First-principles data

| crystal | symmetry | case | method | V/N [Å³/atom] |
|---|---|---|---|---|
| cubic GaY3N | Pm-3m | uniaxially strained by +0.8% along [001] | r²SCAN | 21 |
| triclinic ordered Cu2ZnSiSe2.5S1.5 | P1 | - | PET-OMAD-S (machine-learned potential) | 19 |
| tetragonal SnPd6Ta | P4/mmm | - | HSE | 16 |
| triclinic ordered CaSi1.5Ge0.5O5 | P-1 | - | r²SCAN | 10 |